Relaxed structures from a DFT study of Mg at the coincidence interface of Mo(110) with N-terminated WC-type TaN(0001)

They can include metastable forms and reference structures, such as a clean host or a free molecule. Learned potentials proposed many of the starting structures, and made any amorphous part.

A periodic cell (MgMo88N56Ta42), relaxed in r2SCAN with the first 43 atoms held:
187
Lattice="0 7.7175 0 -13.6428 0 0 0.6107 1.8029 22.695" pbc="T T T"
Ta -2.503 2.002 19.205
Ta -5.38 2.527 19.199
Ta -0.578 4.255 19.222
Ta -3.467 4.739 19.202
Ta -6.343 5.292 19.223
Ta -1.54 6.986 19.209
Ta -4.421 7.488 19.194
Ta -7.311 8.058 19.226
Ta 0.396 9.234 19.241
Ta -8.296 3.112 19.259
Ta -11.268 3.704 19.316
Ta -9.288 5.874 19.284
Ta -12.262 6.477 19.276
Ta -10.272 8.638 19.3
N -6.949 1.996 20.497
N -7.91 4.771 20.52
N -5.987 6.945 20.514
N -8.869 7.511 20.513
N -9.873 2.564 20.58
N -13.005 3.226 20.629
N -2.207 3.646 20.614
N -5.044 4.138 20.58
N -0.305 5.943 20.621
N -3.147 6.373 20.606
N -12.034 8.201 20.637
N -1.248 8.647 20.626
N -4.09 9.1 20.596
N -10.993 5.407 20.696
Mo -2.553 1.939 22.058
Mo -5.4 2.187 22.071
Mo -0.736 4.326 22.074
Mo -3.5 4.634 22.053
Mo -12.505 6.724 22.143
Mo -1.613 6.983 22.061
Mo -4.436 7.294 22.051
Mo 0.211 9.377 22.099
Mo -10.798 1.793 22.237
Mo -8.129 2.03 22.219
Mo -9.119 4.539 22.16
Mo -6.352 4.677 22.176
Mo -9.86 7.12 22.222
Mo -7.203 7.239 22.205
Mo -11.783 4.179 22.285
Mo -2.373 1.406 1.63
Mo -7.852 1.487 1.622
Mo -5.09 1.488 1.611
Mo -3.274 4.017 1.605
Mo -6.006 4.062 1.607
Mo -1.457 6.509 1.642
Mo -6.917 6.636 1.625
Mo -4.184 6.614 1.602
Mo -11.494 3.931 1.744
Mo -0.556 3.909 1.684
Mo -8.781 4.03 1.653
Mo -12.415 6.473 1.736
Mo -9.675 6.582 1.735
Mo -13.318 1.318 1.756
Mo -10.589 1.398 1.761
Mo -9.648 2.703 3.931
Mo -1.49 2.741 3.905
Mo -6.93 2.758 3.873
Mo -4.202 2.757 3.867
Mo -13.309 5.281 3.938
Mo -10.564 5.269 3.946
Mo -7.826 5.308 3.894
Mo -5.106 5.34 3.867
Mo -2.394 5.318 3.886
Mo -8.739 7.862 3.921
Mo -6.017 7.913 3.863
Mo -3.295 7.893 3.875
Mo -0.583 7.867 3.934
Mo -12.405 2.702 3.967
Mo -11.481 7.841 3.965
Mo -7.823 1.421 6.114
Mo -5.119 1.454 6.07
Mo -2.392 1.463 6.127
Mo -8.738 3.99 6.133
Mo -6.019 4.017 6.082
Mo -3.292 4.045 6.106
Mo -9.657 6.559 6.133
Mo -6.927 6.574 6.095
Mo -4.201 6.609 6.098
Mo -1.479 6.608 6.129
Mo -10.571 1.417 6.152
Mo -13.309 1.452 6.167
Mo -11.484 3.995 6.159
Mo -0.584 4.034 6.163
Mo -12.405 6.582 6.168
Mo -6.929 2.653 8.339
Mo -4.187 2.802 8.279
Mo -7.878 5.213 8.333
Mo -5.124 5.354 8.322
Mo -8.763 7.775 8.324
Mo -3.266 7.989 8.307
Mo -9.644 2.618 8.352
Mo -12.361 2.696 8.415
Mo -1.462 2.832 8.405
Mo -10.557 5.207 8.368
Mo -13.266 5.308 8.41
Mo -2.385 5.423 8.384
Mo -11.451 7.801 8.396
Mo -6.02 7.862 8.361
Mo -0.555 7.931 8.415
Mo -10.272 1.023 10.647
Mo -13.158 1.425 10.639
Mo -2.409 1.836 10.6
Mo -5.378 2.543 10.628
Mo -11.234 3.745 10.643
Mo -0.481 4.114 10.633
Mo -3.412 4.41 10.585
Mo -6.389 5.242 10.633
Mo -12.219 6.454 10.643
Mo -1.428 6.8 10.593
Mo -7.388 8.177 10.628
Mo -8.345 3.256 10.66
Mo -9.322 6 10.651
Mg -4.416 7.31 10.688
N -2.11 3.587 12.045
N -5.093 4.19 12.033
N -1.15 8.565 12.043
N -4.109 1.435 12.063
N -7.078 2.057 12.056
N -9.963 2.631 12.074
N -12.847 3.106 12.068
N -8.059 4.834 12.086
N -10.928 5.369 12.07
N -0.178 5.826 12.06
N -3.088 6.347 12.069
N -6.112 6.953 12.065
N -9.009 7.59 12.078
N -11.885 8.1 12.07
Ta -2.488 1.972 13.441
Ta -5.408 2.544 13.446
Ta -3.45 4.741 13.429
Ta -1.51 6.931 13.441
Ta -4.436 7.493 13.425
Ta -13.201 1.451 13.472
Ta -8.343 3.142 13.483
Ta -11.255 3.686 13.488
Ta -0.525 4.19 13.465
Ta -6.398 5.326 13.456
Ta -9.322 5.903 13.489
Ta -12.228 6.429 13.481
Ta -7.366 8.083 13.46
Ta -10.286 8.656 13.488
N -4.107 1.442 14.883
N -7.039 2.014 14.91
N -9.962 2.581 14.94
N -12.871 3.114 14.924
N -2.154 3.646 14.889
N -5.084 4.204 14.889
N -8.016 4.78 14.925
N -10.934 5.332 14.94
N -0.204 5.862 14.91
N -3.129 6.398 14.88
N -6.066 6.966 14.898
N -8.99 7.541 14.933
N -11.903 8.084 14.932
N -1.18 8.61 14.898
Ta -2.484 1.998 16.323
Ta -5.409 2.549 16.324
Ta -0.536 4.217 16.346
Ta -3.459 4.75 16.317
Ta -6.384 5.309 16.338
Ta -1.51 6.966 16.33
Ta -4.433 7.506 16.312
Ta -7.36 8.072 16.348
Ta 0.438 1.467 16.36
Ta -8.335 3.117 16.369
Ta -11.258 3.678 16.393
Ta -9.311 5.878 16.383
Ta -12.232 6.432 16.378
Ta -10.285 8.638 16.388
N -4.101 1.436 17.748
N -7.024 2.002 17.768
N -9.961 2.573 17.829
N -12.886 3.142 17.809
N -2.164 3.657 17.762
N -5.073 4.194 17.756
N -8.003 4.766 17.791
N -10.942 5.335 17.84
N -0.218 5.889 17.789
N -3.133 6.403 17.75
N -6.044 6.954 17.756
N -8.983 7.525 17.805
N -11.915 8.101 17.82
N -1.191 8.632 17.773

A periodic cell (MgMo88N56Ta42), relaxed in r2SCAN with the first 43 atoms held:
187
Lattice="0 7.7175 0 -13.6428 0 0 0.6107 1.8029 22.695" pbc="T T T"
Ta -2.503 2.002 19.205
Ta -5.38 2.527 19.199
Ta -0.578 4.255 19.222
Ta -3.467 4.739 19.202
Ta -6.343 5.292 19.223
Ta -1.54 6.986 19.209
Ta -4.421 7.488 19.194
Ta -7.311 8.058 19.226
Ta 0.396 9.234 19.241
Ta -8.296 3.112 19.259
Ta -11.268 3.704 19.316
Ta -9.288 5.874 19.284
Ta -12.262 6.477 19.276
Ta -10.272 8.638 19.3
N -6.949 1.996 20.497
N -7.91 4.771 20.52
N -5.987 6.945 20.514
N -8.869 7.511 20.513
N -9.873 2.564 20.58
N -13.005 3.226 20.629
N -2.207 3.646 20.614
N -5.044 4.138 20.58
N -0.305 5.943 20.621
N -3.147 6.373 20.606
N -12.034 8.201 20.637
N -1.248 8.647 20.626
N -4.09 9.1 20.596
N -10.993 5.407 20.696
Mo -2.553 1.939 22.058
Mo -5.4 2.187 22.071
Mo -0.736 4.326 22.074
Mo -3.5 4.634 22.053
Mo -12.505 6.724 22.143
Mo -1.613 6.983 22.061
Mo -4.436 7.294 22.051
Mo 0.211 9.377 22.099
Mo -10.798 1.793 22.237
Mo -8.129 2.03 22.219
Mo -9.119 4.539 22.16
Mo -6.352 4.677 22.176
Mo -9.86 7.12 22.222
Mo -7.203 7.239 22.205
Mo -11.783 4.179 22.285
Mo -2.378 1.417 1.634
Mo -7.857 1.495 1.622
Mo -5.095 1.498 1.609
Mo -3.275 4.026 1.61
Mo -6.01 4.073 1.606
Mo -1.463 6.522 1.645
Mo -6.92 6.645 1.625
Mo -4.189 6.628 1.598
Mo -11.5 3.943 1.746
Mo -0.56 3.923 1.679
Mo -8.785 4.038 1.653
Mo -12.421 6.484 1.735
Mo -9.682 6.591 1.732
Mo -13.325 1.33 1.759
Mo -10.592 1.408 1.759
Mo -9.657 2.724 3.93
Mo -6.932 2.78 3.873
Mo -4.212 2.785 3.862
Mo -1.501 2.761 3.917
Mo -13.322 5.301 3.944
Mo -10.569 5.291 3.942
Mo -7.839 5.332 3.887
Mo -2.401 5.342 3.886
Mo -5.113 5.358 3.869
Mo -8.743 7.887 3.922
Mo -6.024 7.939 3.866
Mo -3.306 7.921 3.877
Mo -0.586 7.885 3.932
Mo -12.413 2.723 3.963
Mo -11.49 7.859 3.964
Mo -10.584 1.447 6.142
Mo -7.84 1.453 6.11
Mo -5.12 1.494 6.094
Mo -2.399 1.504 6.114
Mo -8.743 4.02 6.128
Mo -6.037 4.051 6.068
Mo -3.308 4.072 6.115
Mo -9.661 6.591 6.138
Mo -6.932 6.615 6.093
Mo -1.499 6.646 6.148
Mo -4.212 6.652 6.098
Mo -13.326 1.48 6.169
Mo -11.495 4.025 6.157
Mo -0.589 4.069 6.16
Mo -12.408 6.604 6.163
Mo -9.675 2.67 8.332
Mo -4.186 2.875 8.284
Mo -7.85 5.26 8.332
Mo -5.105 5.385 8.273
Mo -8.798 7.822 8.331
Mo -6.057 7.928 8.348
Mo -12.372 2.723 8.408
Mo -6.948 2.745 8.375
Mo -1.479 2.859 8.406
Mo -10.557 5.236 8.369
Mo -13.286 5.342 8.418
Mo -2.39 5.473 8.391
Mo -11.469 7.834 8.383
Mo -0.55 7.957 8.408
Mo -3.305 8.05 8.364
Mo -10.28 1.015 10.649
Mo -13.172 1.433 10.638
Mo -2.384 1.787 10.59
Mo -8.363 3.211 10.629
Mo -11.228 3.741 10.646
Mo -0.473 4.117 10.63
Mo -3.358 4.586 10.602
Mo -6.344 5.339 10.619
Mo -12.193 6.451 10.641
Mo -1.435 6.808 10.63
Mo -4.369 7.192 10.606
Mo -7.357 8.033 10.646
Mg -5.375 2.384 10.704
Mo -9.312 6.003 10.654
N -2.114 3.569 12.032
N -3.075 6.316 12.037
N -6.068 6.954 12.044
N -4.059 1.361 12.063
N -7.079 1.996 12.079
N -9.965 2.61 12.079
N -12.846 3.101 12.068
N -5.082 4.189 12.063
N -8.037 4.809 12.057
N -10.92 5.361 12.074
N -0.165 5.824 12.065
N -9.014 7.577 12.085
N -11.886 8.094 12.069
N -1.14 8.546 12.054
Ta -2.479 1.946 13.435
Ta -5.405 2.525 13.431
Ta -3.459 4.71 13.437
Ta -6.376 5.295 13.45
Ta -4.419 7.484 13.434
Ta -13.191 1.443 13.474
Ta -8.331 3.115 13.468
Ta -11.25 3.675 13.488
Ta -0.523 4.181 13.464
Ta -9.306 5.886 13.485
Ta -12.218 6.419 13.482
Ta -1.491 6.921 13.458
Ta -7.366 8.077 13.466
Ta -10.285 8.644 13.49
N -4.099 1.425 14.88
N -7.037 2.001 14.909
N -9.957 2.571 14.939
N -12.868 3.107 14.924
N -2.15 3.631 14.89
N -5.078 4.19 14.886
N -8.008 4.765 14.92
N -10.927 5.324 14.939
N -0.196 5.851 14.914
N -3.124 6.386 14.884
N -6.055 6.952 14.896
N -8.984 7.528 14.932
N -11.898 8.075 14.934
N -1.173 8.6 14.9
Ta -2.48 1.99 16.323
Ta -5.405 2.539 16.319
Ta -0.532 4.209 16.347
Ta -3.454 4.742 16.319
Ta -6.381 5.3 16.336
Ta -1.506 6.958 16.335
Ta -4.429 7.496 16.316
Ta -7.355 8.062 16.348
Ta -13.201 1.461 16.361
Ta -8.331 3.109 16.364
Ta -11.253 3.671 16.393
Ta -9.306 5.869 16.381
Ta -12.227 6.426 16.379
Ta -10.281 8.631 16.388
N -4.1 1.433 17.747
N -7.021 1.998 17.766
N -9.958 2.569 17.829
N -12.883 3.139 17.809
N -2.162 3.653 17.762
N -5.072 4.189 17.754
N -8.001 4.761 17.789
N -10.939 5.331 17.84
N -0.215 5.885 17.79
N -3.13 6.398 17.752
N -6.043 6.948 17.757
N -8.981 7.52 17.805
N -11.912 8.097 17.821
N -1.189 8.628 17.773

A periodic cell (MgMo88N56Ta42), relaxed in r2SCAN with the first 43 atoms held:
187
Lattice="0 7.7175 0 -13.6428 0 0 0.6107 1.8029 22.695" pbc="T T T"
Ta -2.503 2.002 19.205
Ta -5.38 2.527 19.199
Ta -0.578 4.255 19.222
Ta -3.467 4.739 19.202
Ta -6.343 5.292 19.223
Ta -1.54 6.986 19.209
Ta -4.421 7.488 19.194
Ta -7.311 8.058 19.226
Ta 0.396 9.234 19.241
Ta -8.296 3.112 19.259
Ta -11.268 3.704 19.316
Ta -9.288 5.874 19.284
Ta -12.262 6.477 19.276
Ta -10.272 8.638 19.3
N -6.949 1.996 20.497
N -7.91 4.771 20.52
N -5.987 6.945 20.514
N -8.869 7.511 20.513
N -9.873 2.564 20.58
N -13.005 3.226 20.629
N -2.207 3.646 20.614
N -5.044 4.138 20.58
N -0.305 5.943 20.621
N -3.147 6.373 20.606
N -12.034 8.201 20.637
N -1.248 8.647 20.626
N -4.09 9.1 20.596
N -10.993 5.407 20.696
Mo -2.553 1.939 22.058
Mo -5.4 2.187 22.071
Mo -0.736 4.326 22.074
Mo -3.5 4.634 22.053
Mo -12.505 6.724 22.143
Mo -1.613 6.983 22.061
Mo -4.436 7.294 22.051
Mo 0.211 9.377 22.099
Mo -10.798 1.793 22.237
Mo -8.129 2.03 22.219
Mo -9.119 4.539 22.16
Mo -6.352 4.677 22.176
Mo -9.86 7.12 22.222
Mo -7.203 7.239 22.205
Mo -11.783 4.179 22.285
Mo -2.372 1.4 1.626
Mo -7.85 1.481 1.622
Mo -5.086 1.479 1.613
Mo -3.269 4.006 1.61
Mo -6.005 4.055 1.605
Mo -1.454 6.503 1.639
Mo -6.912 6.63 1.626
Mo -4.179 6.606 1.602
Mo -11.491 3.924 1.747
Mo -0.553 3.902 1.68
Mo -8.776 4.024 1.655
Mo -12.41 6.463 1.731
Mo -9.675 6.575 1.735
Mo -13.318 1.309 1.759
Mo -10.584 1.389 1.759
Mo -9.646 2.686 3.935
Mo -6.919 2.74 3.88
Mo -4.198 2.745 3.863
Mo -1.487 2.722 3.908
Mo -13.311 5.268 3.943
Mo -10.557 5.257 3.946
Mo -7.826 5.29 3.891
Mo -5.1 5.32 3.863
Mo -2.387 5.296 3.887
Mo -8.733 7.847 3.922
Mo -6.017 7.894 3.861
Mo -3.289 7.873 3.882
Mo -0.574 7.852 3.921
Mo -12.396 2.688 3.961
Mo -11.477 7.826 3.966
Mo -7.82 1.398 6.12
Mo -5.107 1.431 6.087
Mo -2.38 1.443 6.114
Mo -8.737 3.965 6.129
Mo -6.018 3.987 6.077
Mo -3.285 4.015 6.105
Mo -0.566 4.006 6.144
Mo -9.649 6.535 6.139
Mo -6.91 6.548 6.094
Mo -4.206 6.581 6.083
Mo -13.31 1.427 6.169
Mo -10.564 1.393 6.151
Mo -11.485 3.978 6.163
Mo -12.392 6.56 6.165
Mo -1.479 6.582 6.15
Mo -9.652 2.596 8.346
Mo -4.194 2.786 8.305
Mo -7.851 5.179 8.325
Mo -5.088 5.287 8.333
Mo -2.352 5.391 8.338
Mo -8.742 7.737 8.332
Mo -6.027 7.784 8.334
Mo -3.283 7.958 8.324
Mo -6.958 2.625 8.354
Mo -12.342 2.67 8.407
Mo -1.46 2.804 8.396
Mo -10.541 5.181 8.38
Mo -13.274 5.294 8.417
Mo -11.444 7.781 8.399
Mo -0.537 7.911 8.413
Mo -10.273 1.032 10.643
Mo -13.169 1.423 10.638
Mo -2.438 1.691 10.574
Mo -5.407 2.422 10.618
Mo -11.258 3.751 10.643
Mo -0.468 4.108 10.601
Mo -6.4 5.409 10.622
Mo -9.313 6.007 10.647
Mo -12.2 6.45 10.643
Mo -1.453 6.835 10.606
Mo -4.411 7.438 10.644
Mo -8.354 3.247 10.652
Mg -3.459 4.54 10.677
Mo -7.363 8.204 10.662
N -4.109 1.414 12.018
N -7.094 2.078 12.079
N -9.968 2.637 12.071
N -12.856 3.106 12.064
N -2.119 3.61 12.073
N -5.139 4.186 12.05
N -8.048 4.842 12.074
N -10.924 5.376 12.07
N -0.185 5.842 12.051
N -3.132 6.4 12.072
N -6.109 7.009 12.056
N -9.004 7.609 12.072
N -11.885 8.104 12.067
N -1.145 8.574 12.052
Ta -2.478 1.997 13.429
Ta -5.426 2.569 13.445
Ta -0.541 4.197 13.45
Ta -3.465 4.742 13.425
Ta -1.515 6.951 13.449
Ta -4.437 7.507 13.446
Ta -13.2 1.458 13.471
Ta -8.354 3.154 13.483
Ta -11.262 3.693 13.485
Ta -6.397 5.325 13.453
Ta -9.319 5.912 13.486
Ta -12.233 6.435 13.478
Ta -7.376 8.107 13.477
Ta -10.29 8.664 13.487
N -4.111 1.452 14.884
N -7.045 2.027 14.914
N -9.968 2.587 14.939
N -12.877 3.122 14.921
N -2.158 3.653 14.885
N -5.094 4.212 14.89
N -8.019 4.79 14.925
N -10.937 5.339 14.937
N -0.208 5.869 14.909
N -3.133 6.411 14.886
N -6.067 6.976 14.901
N -8.994 7.549 14.934
N -11.905 8.089 14.931
N -1.183 8.621 14.896
Ta -2.487 2.004 16.32
Ta -5.411 2.555 16.325
Ta -0.538 4.223 16.342
Ta -3.461 4.757 16.314
Ta -6.387 5.316 16.339
Ta -1.512 6.972 16.331
Ta -4.435 7.513 16.32
Ta 0.435 1.473 16.359
Ta -8.339 3.123 16.37
Ta -11.262 3.683 16.392
Ta -9.314 5.883 16.382
Ta -12.235 6.437 16.376
Ta -7.363 8.078 16.353
Ta -10.289 8.643 16.388
N -4.102 1.441 17.749
N -7.025 2.006 17.77
N -9.963 2.576 17.83
N -12.888 3.145 17.808
N -2.166 3.661 17.761
N -5.074 4.198 17.755
N -8.005 4.77 17.791
N -10.943 5.338 17.84
N -0.219 5.891 17.788
N -3.133 6.404 17.751
N -6.046 6.956 17.758
N -8.986 7.528 17.806
N -11.916 8.103 17.82
N -1.193 8.635 17.772

A periodic cell (MgMo88N56Ta42), relaxed in r2SCAN with the first 43 atoms held:
187
Lattice="0 7.7175 0 -13.6428 0 0 0.6107 1.8029 22.695" pbc="T T T"
Ta -2.503 2.002 19.205
Ta -5.38 2.527 19.199
Ta -0.578 4.255 19.222
Ta -3.467 4.739 19.202
Ta -6.343 5.292 19.223
Ta -1.54 6.986 19.209
Ta -4.421 7.488 19.194
Ta -7.311 8.058 19.226
Ta 0.396 9.234 19.241
Ta -8.296 3.112 19.259
Ta -11.268 3.704 19.316
Ta -9.288 5.874 19.284
Ta -12.262 6.477 19.276
Ta -10.272 8.638 19.3
N -6.949 1.996 20.497
N -7.91 4.771 20.52
N -5.987 6.945 20.514
N -8.869 7.511 20.513
N -9.873 2.564 20.58
N -13.005 3.226 20.629
N -2.207 3.646 20.614
N -5.044 4.138 20.58
N -0.305 5.943 20.621
N -3.147 6.373 20.606
N -12.034 8.201 20.637
N -1.248 8.647 20.626
N -4.09 9.1 20.596
N -10.993 5.407 20.696
Mo -2.553 1.939 22.058
Mo -5.4 2.187 22.071
Mo -0.736 4.326 22.074
Mo -3.5 4.634 22.053
Mo -12.505 6.724 22.143
Mo -1.613 6.983 22.061
Mo -4.436 7.294 22.051
Mo 0.211 9.377 22.099
Mo -10.798 1.793 22.237
Mo -8.129 2.03 22.219
Mo -9.119 4.539 22.16
Mo -6.352 4.677 22.176
Mo -9.86 7.12 22.222
Mo -7.203 7.239 22.205
Mo -11.783 4.179 22.285
Mo -2.369 1.389 1.63
Mo -7.848 1.474 1.624
Mo -5.088 1.471 1.61
Mo -6.002 4.048 1.607
Mo -3.267 3.997 1.608
Mo -1.454 6.496 1.637
Mo -6.913 6.623 1.624
Mo -4.178 6.596 1.604
Mo -11.487 3.915 1.741
Mo -0.552 3.896 1.679
Mo -8.779 4.017 1.655
Mo -12.412 6.457 1.737
Mo -9.672 6.567 1.733
Mo -13.314 1.302 1.756
Mo -10.585 1.382 1.762
Mo -9.643 2.672 3.933
Mo -6.923 2.722 3.876
Mo -4.195 2.724 3.858
Mo -1.484 2.702 3.911
Mo -10.558 5.24 3.947
Mo -13.304 5.251 3.931
Mo -7.825 5.274 3.892
Mo -5.106 5.299 3.86
Mo -2.385 5.277 3.894
Mo -8.735 7.829 3.924
Mo -0.575 7.832 3.925
Mo -6.009 7.876 3.868
Mo -3.288 7.859 3.874
Mo -12.403 2.674 3.968
Mo -11.474 7.811 3.964
Mo -7.822 1.372 6.12
Mo -5.109 1.397 6.075
Mo -2.375 1.416 6.106
Mo -8.736 3.94 6.132
Mo -6.008 3.956 6.072
Mo -3.295 3.989 6.098
Mo -9.647 6.511 6.137
Mo -6.912 6.522 6.098
Mo -4.199 6.554 6.098
Mo -1.472 6.557 6.132
Mo -13.295 1.399 6.155
Mo -10.569 1.375 6.156
Mo -11.477 3.955 6.162
Mo -0.572 3.982 6.172
Mo -12.399 6.537 6.17
Mo -6.935 2.578 8.342
Mo -4.162 2.714 8.303
Mo -7.842 5.136 8.32
Mo -5.124 5.205 8.317
Mo -8.75 7.709 8.328
Mo -3.282 7.914 8.318
Mo -9.639 2.569 8.358
Mo -12.354 2.655 8.415
Mo -1.436 2.777 8.358
Mo -10.536 5.157 8.381
Mo -13.258 5.272 8.419
Mo -2.382 5.371 8.374
Mo -11.425 7.753 8.397
Mo -6.046 7.758 8.351
Mo -0.544 7.894 8.406
Mo -10.295 1.039 10.643
Mo -13.149 1.42 10.61
Mo -5.408 2.624 10.617
Mo -8.35 3.259 10.649
Mo -11.24 3.75 10.645
Mo -0.498 4.134 10.614
Mo -3.452 4.654 10.649
Mo -9.317 6.024 10.641
Mo -12.213 6.445 10.644
Mo -1.459 6.723 10.584
Mo -4.424 7.316 10.608
Mg -2.499 1.805 10.67
Mo -6.388 5.426 10.656
Mo -7.377 8.202 10.651
N -4.163 1.428 12.044
N -5.136 4.24 12.05
N -3.124 6.374 12.019
N -7.086 2.087 12.067
N -9.965 2.646 12.069
N -12.864 3.121 12.056
N -2.157 3.66 12.081
N -8.048 4.863 12.07
N -10.924 5.381 12.068
N -0.178 5.848 12.064
N -6.12 7.034 12.066
N -9.009 7.616 12.069
N -11.891 8.104 12.067
N -1.154 8.59 12.076
Ta -2.494 1.997 13.427
Ta -5.427 2.569 13.447
Ta -3.466 4.756 13.448
Ta -1.506 6.974 13.437
Ta -4.453 7.531 13.437
Ta -13.216 1.463 13.458
Ta -8.352 3.165 13.48
Ta -11.267 3.7 13.483
Ta -0.544 4.215 13.458
Ta -6.408 5.352 13.469
Ta -9.323 5.922 13.485
Ta -12.232 6.442 13.479
Ta -7.386 8.119 13.474
Ta -10.295 8.672 13.485
N -4.121 1.46 14.884
N -7.048 2.036 14.914
N -9.97 2.595 14.937
N -12.881 3.129 14.921
N -2.161 3.666 14.892
N -5.096 4.222 14.895
N -8.024 4.798 14.926
N -10.939 5.344 14.938
N -0.211 5.879 14.908
N -3.139 6.421 14.884
N -6.072 6.989 14.904
N -8.999 7.556 14.933
N -11.91 8.097 14.929
N -1.187 8.628 14.892
Ta -2.489 2.011 16.318
Ta -5.414 2.562 16.326
Ta -0.54 4.228 16.343
Ta -3.464 4.764 16.322
Ta -6.39 5.323 16.343
Ta -1.515 6.978 16.328
Ta -4.438 7.519 16.318
Ta 0.433 1.478 16.355
Ta -8.342 3.129 16.37
Ta -11.264 3.688 16.391
Ta -9.318 5.888 16.383
Ta -12.237 6.443 16.376
Ta -7.367 8.084 16.353
Ta -10.292 8.648 16.387
N -4.102 1.444 17.748
N -7.027 2.01 17.77
N -9.965 2.579 17.829
N -12.889 3.147 17.807
N -2.166 3.663 17.761
N -5.077 4.201 17.757
N -8.007 4.773 17.791
N -10.944 5.34 17.84
N -0.221 5.895 17.788
N -3.134 6.409 17.752
N -6.047 6.961 17.759
N -8.988 7.531 17.806
N -11.918 8.106 17.82
N -1.195 8.638 17.771
